gas-phase formation of RhF5I and AlFI2 from RhF6 and AlI3 via ligand exchange by ωB97X-D3(BJ) => length of the reacting Rh–F bond in the first reactant 1.81 Å, first-reactant Mayer bond order for the Rh–F bond that undergoes reaction 0.90, Rh Hirshfeld charge (first reactant) 1.05 e, length of the reacting Al–I bond in the second reactant 2.43 Å, Al–I Mayer bond order in the second reactant (reacting bond) 1.29, Hirshfeld charge at the Al center of the second reactant 0.35 e